First-principles data

Ga vacancy near the pseudomorphic Al0.25Ga0.75N/GaN(0001) interface, 6.2 Å into the GaN from interface 1, the Ga face, (0001), of GaN against Al0.25Ga0.75N, at a site bonded to 4 N, Fermi level at the VBM of GaN, against α-Ga | HSE06 (remark: one site in one model; a hybrid's energy for a metal is a doubtful reference; not checked against measurements) | E_form(q = 0) 7.86 eV | E_form(q = -1) 9.25 eV | E_form(q = -2) 11.07 eV | E_form(q = -3) 13.30 eV
O_ad on the (100) face of W, 1.2 O atoms/nm², most stable site | rev-vdW-DF2 | O local vibrational mode (LVM) frequency, lowest of three, host frozen 190 cm^-1 | middle of the three vibrational frequencies of O (host atoms fixed) 366 cm^-1 | vibrational wavenumber of O in the frozen host (highest of its three modes) 583 cm^-1
alpha-quartz silica, Al on the Si site paired with Sn on the Si site, net spin 1 μB at charge 0 and 0 μB at charge -1 | DD-r2SCAN (remark: the pair isn't bound at some charges; such barriers missed their lab check, and real ones can be far lower) | Marcus barrier for hole capture in charge state -1 0.52 eV
cubic zinc telluride (space group F-43m, no. 216), P on the Te site, charge -1, no free-carrier scattering, 1e20 defects/cm³ | PBEsol (partly with r2SCAN force constants) + T-matrix and Boltzmann transport (remark: the same calculation in r2SCAN missed its lab check on dopants that give free carriers) | lattice thermal conductivity at 300 K with defect scattering from the mass difference only 17.9 W/mK
ceria (cerium dioxide), K at an interstitial site | r2SCAN with HSE06 band edges + a polaron self-interaction correction (remark: a lower state may be missing; such peaks were too low in GaN) | PL peak position for radiative hole capture by the 0 charge state 2.76 eV
bixbyite indium(III) oxide, Mo on the In site paired with N on the O site, charge +1, spin 1/2, on the In site with 6 O at a mean 2.19 Å, about C1 symmetry, nucleus: N with 1 Mo at 1.76 Å and 3 In at 2.25 to 2.46 Å, part of the defect, 1.76 Å from the atom with the most spin | DD-PBE0 on HSE06 geometries | isotropic part of the nitrogen-14 hyperfine tensor -5.12 MHz | ¹⁴N dipolar HFCC A_dip (A∥ = A_iso + 2A_dip) 1.97 MHz | ¹⁴N quadrupole coupling constant e²qQ/h -1.55 MHz | site spin magnetisation (Voronoi-cell integration) -0.062 electrons
the reaction SiH3CH3* → CH3* + SiH3* on Ni/Si-terminated NiSi(111) precovered with 1.9 acac per nm², 1.54 nm² cell, acac: acetylacetonate | r2SCAN+rVV10//rev-vdW-DF2 (remark: the same calculation in rev-vdW-DF2 missed its lab check on clean surfaces' barriers; only an estimate, as no saddle converged) | forward activation barrier from the adsorbed reactant 1.48 eV | activation energy of the reverse reaction from the separately adsorbed products 2.58 eV | energy of the activated complex relative to the reactant in the gas phase 1.05 eV
the (11-25)[1-100] symmetric tilt grain boundary in hcp Zr | GGA-PBEsol (remark: not checked against measurements; the work of separation may be too high; may not be converged; may depend on the cell's size; the boundary is a wide layer) | work of separation per unit area 3.32 J/m^2
clean GaP(110), etch step XeF2(g) → F (on 1 Ga) + XeF (near the surface, with no covalent bond to it) (XeF2 breaking its Xe-F bond), 1.25 nm² cell | r2SCAN+rVV10 (remark: not checked against measurements) | initial-state adsorption energy E_ads (negative values indicate binding) -0.73 eV | reaction energy with the separated reactants as the zero of energy -1.28 eV
bare GaAs(110), etch step PF3(g) → F (on 1 Ga) + PF2 (on 1 As) (PF3 breaking its P-F bond), 1.35 nm² cell | rev-vdW-DF2//r2SCAN+rVV10 (remark: not checked against measurements) | ΔE‡ relative to the adsorbed reactants 0.56 eV | TS energy relative to isolated reactants 0.22 eV | reverse barrier height 0.33 eV | largest energy rise from any state to a later one on the reaction profile (overall barrier) 0.56 eV
amorphous In-Ga-Zn oxide (In:Ga:Zn = 3:1:1), O atom (bonded to 2 In and 1 Ga at 1.87 to 2.16 Å) (the lower in coupling of 2 such), defect-free, quenched sample 6 | r2SCAN with semicore states (remark: such values missed their lab check; a learned potential made the glass) | C_Q(¹⁷O) 2.63 MHz
the sublimation Mg2(thd)2(dmamp)2(s) → Mg2(thd)2(dmamp)2(g), molecular crystal, space group P-1, 1 formula unit per primitive cell | rev-vdW-DF2 (remark: this method missed its lab check on differences between like compounds; this functional's sublimation energies depend on the pseudopotentials) | subl. enthalpy (298 K) 170.2 kJ/mol
HZO (space group Cmmm, no. 65), Re on the Hf site | r²SCAN | rhenium Bader net charge at a total defect charge of +3 3.15 e | rhenium Bader net charge at a total defect charge of +2 2.89 e | rhenium Bader net charge at a total defect charge of +1 2.62 e | rhenium Bader net charge at a total defect charge of 0 2.31 e | rhenium Bader net charge at a total defect charge of -1 1.88 e | rhenium Bader net charge at a total defect charge of -2 1.62 e
amorphous InGaZnO4 with a surface OH density of 6.9 nm⁻², band of the Ga-O stretch of OH bonded to Ga (the lower in wavenumber of 2 such; one mode per cell) at the reacting site before the step O-H* + O-AlMe2* → (O)2AlMe* + CH4 (earlier: AlMe3 monomer binds at O-H and loses Me as CH4), 1.2 nm² cell | GGA-PBEsol (remark: one small patch, and a learned potential made the glass) | mean bond distance of the stretching bonds 1.830 Å
cubic ruthenium aluminide (space group Pm-3m, no. 221), interstitial O paired with Mn substituting for Al, CsCl type structure, 108-site supercell, 3.38 Å apart, sharing no host neighbours, O beside 2 Al and 2 Ru | r²SCAN (remark: not checked against measurements; the lone Mn would take another site where the host is poor in Ru) | binding energy Eb (positive values indicate an attractive interaction) -0.076 eV
4H-silicon carbide, vanadium on the Si site paired with F at an interstitial site, 4H polytype, charge -2, spin 1, on the hexagonal site of Si, about Cs symmetry, nucleus: Si with 1 F at 1.86 Å and 4 C at 1.88 to 1.95 Å, 3.08 Å from the atom with the most spin, mean of 2 alike | DD-PBE0 on HSE06 geometries | site spin magnetisation (Voronoi-cell integration) 0.011 electrons